DFT results

Compound, Symmetry, System, Functional, WF [eV]
Sb3 Se4, No. 166, (0001) slab, r²SCAN+rVV10, 4.60
CaLaPd4Si4, P4/mmm, (102) surface, r2SCAN, 3.53